Computed values

According to r2SCAN, ScRh2Sb2 (Pmmn) has a shortest Sc–Rh bond length of 2.61 angstrom and a shortest Rh–Sb bond length of 2.69 angstrom.